Simulation summary

Ni$_2$SeS$_3$ [P$\bar{3}$m1, #164] / MS1 (remark: doubtful: it includes the strain energy of another functional's geometry) / E$_{form}$: -0.24 eV per atom
Pd$_3$Fe [I4/mmm, #139], point defect Fe$_{Pd}^{0}$ (site 3 of 3), 32 atoms per supercell / r2SCAN meta-GGA / mean radial displacement of the defect's first coordination shell (positive outward): -0.031 angstrom / displacement d$_{max}$ of the most displaced host atom: 0.077 angstrom